Calculated properties

tetragonal CrMnFe₂N (chromium manganese iron nitride) (space group #123)
functional: r²SCAN + SOC
orbital moments (spins along c, Mn): 0.008 μB
orbital moments (spins along c, Fe): 0.049 μB
orbital moments (spins along a, Mn): 0.013 μB

chalcopyrite CuBSe₂, N_Se defect
functional: HSE06
transition level above valence band (0/-1): 0.07 eV
transition level below conduction band (0/-1): 2.33 eV